With r2SCAN+rVV10, we obtain for the reaction HfCp(NMe2)3 → C11H22HfN3* + H* (by C-H scission; HfCp(NMe2)3 = (cyclopentadienyl)tris(dimethylamido)hafnium) at a full inhibitor layer of benzotriazole (bound by benzotriazole → C6H5N3*; 1.9 per nm²), less one molecule per cell, on clean Ru(0001) (1.57 nm² cell) (remark: a spectator ligand has slipped on or left its metal) a d(C–H) of the reacting pair at the TS of 1.52 Å, a d(H–Ru) of the reacting pair at the TS of 1.69 Å and a d(C–Ru) of the reacting pair at the TS of 2.31 Å.